NaCl-type CdSe, +2% biaxial strain parallel to (001), zero out-of-plane strain / DFT-r2SCAN / density of states within about 0.2 eV of the Fermi level: 0.168 states/eV per atom / mean Fermi velocity: 2.989 10⁵ m/s / energy relative to the unstrained cell: 8.677 meV/atom / mean in-plane stress, positive in tension: 2.849 GPa
tetragonal YFe2GeSi in I4mm, no. 107 / PET-OMat-S (machine-learned potential) / bulk modulus: 124 GPa
rhombohedral Zn3MoO6 in R3, no. 146, +2% biaxial strain parallel to (0001), zero out-of-plane strain / DFT-r2SCAN / energy relative to the unstrained cell: 6.031 meV/atom / mean in-plane stress, positive in tension: 3.741 GPa
tetragonal CoPt2Cu in P4/mmm, no. 123 / DFT-PBEsol / elastic constant C12: 125.7 GPa / elastic constant C13: 191.3 GPa / elastic constant C33: 299.2 GPa / elastic constant C44: 123.9 GPa / largest spin moment on one atom: 1.976 μB / Poisson's ratio (Hill average): 0.314
triclinic Cu2ZnSnS3Se in P1, no. 1, -1% [010] uniaxial strain / DFT-r2SCAN / volume: 20.5 Å³ per atom
HfZr2GeO8 in Cmm2 / DFT-r2SCAN / static dielectric constant: 37.9
cubic NbNiCo4 in F-43m, no. 216 / DFT-HSE06 / magnetic moment: 1.13 μB per atom
tetragonal Pd2NiRu5 in I4/mmm, no. 139 / DFT-r2SCAN / density of states within about 0.2 eV of the Fermi level: 1.310 states/eV per atom
monoclinic NaPS2 in C2/c, no. 15, lattice fixed to that of NaAsS2 / N12 / lowest optical phonon at the zone centre (negative if imaginary): -183.3 cm⁻¹
tetragonal Y2OsAgC in P4/mmm, no. 123 / DFT-r2SCAN / lowest optical phonon at the zone centre (negative if imaginary): 49.98 cm⁻¹
tetragonal Ru3Pt2Ni in P4/mmm, no. 123, +0.75% (100) biaxial strain / WC / density of states within about 0.2 eV of the Fermi level: 1.341 states/eV per atom
tetragonal Ga7P2As2Sb3 in I-4m2, no. 119 / DFT-r2SCAN / volume: 24.5 Å³ per atom
MgLaCu2 in Fm-3m, +3.6% biaxial strain in the (111) plane / r2SCAN+SOC (remark: doubtful) / energy relative to the unstrained cell: 8.326 meV/atom
tetragonal La2BiSb in P4/mmm, no. 123 / DFT (LDA) / formation energy: -1.21 eV per atom
tetragonal Ge2Sn in P4/nmm, no. 129 / DFT-HSE06 (remark: doubtful: it includes the strain energy of another functional's geometry) / formation energy: 0.37 eV per atom
AgCl in P42/mnm / AM05 (remark: doubtful) / mean electronic relative permittivity: 3.856 / long-wavelength refractive index (mean over directions): 1.964; vs experiment: AgCl (Fm-3m): electronic permittivity 3.92 (298 K), refractive index 2 (rounded)
tetragonal CuAuSn in I4/mmm, no. 139, +1.5% biaxial strain parallel to (001), zero out-of-plane strain / r2SCAN+SOC / density of states within about 0.2 eV of the Fermi level: 0.295 states/eV per atom / energy relative to the unstrained cell: 5.238 meV/atom / mean in-plane stress, positive in tension: 2.897 GPa
tetragonal CoPt4 in I4/m, no. 87 / OFR2 / density of states within about 0.4 eV of the Fermi level: 1.224 states/eV per atom / spin polarisation near the Fermi level: -19.76 % / largest spin moment on one atom: 2.023 μB
rhombohedral Cs2TeN2 in R-3m, no. 166 / MACE-MPA-0 (machine-learned potential) / formation energy: -0.67 eV per atom
hexagonal IrRh in P-6m2, no. 187 / DFT-r2SCAN / density: 17.41 g/cm³ / mean distance to the nearest neighbour: 2.698 Å / lattice constant a: 2.722 Å / lattice constant c: 4.386 Å / mean distance from the Ir site to its 12 nearest neighbours: 2.710 Å
monoclinic Pb3S2Br2 in C2/m, no. 12 / DFT-r2SCAN / static dielectric constant: 45.7
hexagonal BaSr5Zr6O18 in P-6m2, no. 187 / N12-SX (remark: doubtful: it includes the strain energy of another functional's geometry) / energy of mixing from BaZrO3 and SrZrO3 in the P63/mmc structure: 0.739 meV/atom
rhombohedral ordered HgSe0.75Te0.25 in R3m, no. 160 / BEEF-vdW / shear modulus (Hill average): 10.86 GPa / Young's modulus (Hill average): 29.48 GPa / elastic constant C11: 52.73 GPa / elastic constant C12: 26.94 GPa / elastic constant C13: 23.33 GPa / elastic constant C33: 57.58 GPa
rhombohedral LiAlPb2O6 in R3, no. 146 / DFT-r2SCAN / calculated band gap: 1.30 eV
B3 BeS, +2% (110) biaxial strain / WC (remark: without LO-TO splitting) / highest zone-center phonon: 561 cm⁻¹
Cr3Si-type Nb3Pt / DFT-HSE06 / density of states within about 0.4 eV of the Fermi level: 0.903 states/eV per atom
monoclinic CaAu2SiSTe3 in Cm, no. 8 / r2SCAN+D3(BJ)-ATM / volume: 27.7 Å³ per atom
tetragonal Li8Al in I4/mmm, no. 139, lattice fixed to that of Ag8Al / DFT-PBEsol (remark: doubtful) / density of states within about 0.2 eV of the Fermi level: 0.383 states/eV per atom
monoclinic Na2ZnPbSeS3 in Cm, no. 8 / SCAN / calculated smallest direct gap: 0.610 eV
monoclinic ScAgSe2 in P2/m, no. 10 / PET-OMat-S (machine-learned potential) / formation energy: -1.08 eV per atom
BeAg2GeO4 in I-4 / HISS+SOC (remark: doubtful) / hole mass (harmonic mean over directions): 2.724 m_e
orthorhombic Mo3B4 in Immm, no. 71 / DFT-r2SCAN / lowest optical phonon at the zone centre (negative if imaginary): 86.91 cm⁻¹